Compound, Symmetry, Case, Functional, Remark, Energy of formation [eV]
FeSr3N3, P6_3/m, "neutral missing iron atom, 28-atom supercell, elemental reference states", DFT-r2SCAN, doubtful, 4.4
Ti5NbC2N4, P3m1, "neutral Nb-on-Ti antisite (site 4 of 5), 48-atom cell, from the pure elements", PET-OMAD-S (machine-learned potential), -, 1.4
ZnAuMgBa, R3m, "neutral magnesium antisite on the gold site, 32-atom supercell, elemental reference states", DFT-HSE06, doubtful: it includes the strain energy of another functional's geometry, 1.7
Rh2LaP2, P3_221, "neutral hydrogen at an interstitial site, 30-atom supercell, elemental reference states", DFT-r2SCAN, -, 0.6